amorphous sp²-bonded BN, reaction B-N + NH3 → B-NH2 + H-N of one molecule with one B-N bond, at one 1.51 Å bond picked for a low transition state and for a low product, with the attacked B bonded to 3 N, and the leaving N to 3 B at angles of 105° and 135° to the bond by transition-state theory on r2SCAN+rVV10 (remark: not checked against measurements; the glass is a bond-switching model; the highest of 2 saddles; no tunnelling or back reaction) => log10 per-bond rate (s⁻¹, equilibrated with 1 bar of gas, 400 °C) 8.6, log10 per-bond rate (s⁻¹, equilibrated with 1 bar of gas, 900 °C) 7.0